Calculated properties

K2O6PuSr2 (C2/m, no. 12)
functional: r2SCAN+U
formation energy: -2.64 eV atom⁻¹

Br4Cs10O3 (I4/mmm, no. 139)
functional: r2SCAN+rVV10
formation energy: -1.57 eV atom⁻¹